Simulation summary

When the neutral In vacancy in trigonal Y$_3$IrPdAgIn$_3$ (No. 143) (27-site supercell) is calculated with r2SCAN+D3(BJ), the average DOS within approximately ±0.4 eV of the Fermi level is 0.520 states/eV per atom.

We ran PBEsol on Zr incorporated on the Sc sublattice in tetragonal Sc$_2$CuAl (No. 123) (12.5% Zr-doped) and found that its average DOS within approximately ±0.4 eV of the Fermi level is 0.759 states/eV per atom.

When tetragonal Sr$_2$AgSn$_5$ (No. 107) is calculated with MS-PBEl, the average DOS within approximately ±0.4 eV of the Fermi level is 0.405 states/eV per atom.

When Ni5Cu3In4 (P3m1) is calculated with r2SCAN+SOC, the average DOS within approximately ±0.4 eV of the Fermi level is 0.537 states/eV per atom.